r²SCAN predicts that the (110) surface of CuAlTeO6 (space group P42nm) (ending in 3 O over Cu2Al2Te2O6) has a surface energy of 1.15 J/m².

r2SCAN+U predicts that MgCo2(PO4)2(010) surface (space group P21/c) (half a layer of Mg termination above O) has a surface energy of 0.98 J/m².

r²SCAN predicts that fluorite-type HgF2(110) surface (half a layer of HgF2 termination above HgF2) has a surface energy of 0.41 J/m².

r²SCAN predicts that the (01-12) surface of Mo3N2 (space group R-3m) (ending in N over Mo) has a surface energy of 2.78 J/m².

r2SCAN+rVV10 predicts that Ba2SeS(10-17) surface (space group R-3m) (half a layer of S termination above Ba) has a surface energy of 0.67 J/m².

r²SCAN predicts that LiYW2O8(011) surface (space group P2/c) (O termination above half a layer of Li2O2 and W) has a surface energy of 0.57 J/m².

r²SCAN gives CaMgPt2Si2(0001) surface (space group P-3m1) (half a layer of Ca termination above PtSi) a surface energy of 1.17 J/m².

r²SCAN gives the (11-1) facet of two-layer pseudowollastonite (CaSiO3) (O termination above SiO, O and Ca) a surface energy of 0.91 J/m².